Calculated properties

Formula; Space group; System; Method; Remark; Result
NbSiC2; P63mc; -; DFT (PBE); -; "volumetric mass density 4.836 g/cm3; average nearest-neighbor distance 1.967 Å; lattice constant a 3.225 Å; unit-cell edge length c 11.06 Å; mean distance between the niobium site and the 4 closest atoms 2.090 Å"
Bi4NO4Br; C2/m; -1.5% uniaxial strain along [010]; DFT (PBE); -; calculated minimum direct energy gap 0.564 eV
Ge2SiC; R3m; -; DFT-LDA; -; E_f 0.44 eV atom⁻¹
Al2TaNbSe8; C2/m; -; SevenNet-0 (machine-learned potential); -; cell volume per atom 22.2 A^3/atom
K2TeBrF6; Fm-3m; at 1 GPa; DFT (r2SCAN); -; "lattice constant a 9.635 Å; volumetric mass density 2.968 g/cm3; average nearest-neighbor distance 2.368 Å; smallest first-neighbour distance of potassium 3.431 Å; maximum distance from K to its first-shell neighbors 3.431 Å; ΔV/V -5.271 %"
YLuAl2O6; P-3m1; -3.6% biaxial strain in the (0001) plane, other dimensions held; HSE06@PBE; -; calculated band gap Eg 6.22 eV
CoCuTe4; P21/c; +3% biaxial strain in the (001) plane, other dimensions held; PET-OMAD-S (machine-learned potential); -; "energy difference ΔE with respect to the unstrained lattice 18.57 meV atom⁻¹; ⟨σ∥⟩ (tension positive) 4.195 GPa"
WReS4; -; sheet, +2% uniaxial strain in its plane, at right angles to a shortest lattice vector, other dimensions held; DFT (PBE); -; workfunction 4.38 eV
MoSi2-type Au2Al; -; -2% uniaxial strain along [001]; DFT (PBEsol); -; "mean density of states in a window of roughly ±0.2 eV centred on EF 0.251 states/eV per atom; Fermi-surface average of vF 11.28 10⁵ m/s; energy difference ΔE with respect to the unstrained lattice 2.275 meV atom⁻¹; uniaxial tensile stress (negative in compression) -1.956 GPa"
InSbNi2O6; R3; -; HSEsol; -; calculated band gap Eg 2.49 eV
PbSrTi2O6; Fm-3m; -; DFT (PBE); doubtful: it includes the strain energy of another functional's geometry; E_f -2.68 eV atom⁻¹
niobium ditelluride (NbTe2); -; two-dimensional structure; PET-OMat-S (machine-learned potential); -; average in-plane Young's modulus Y2D 28.17 N/m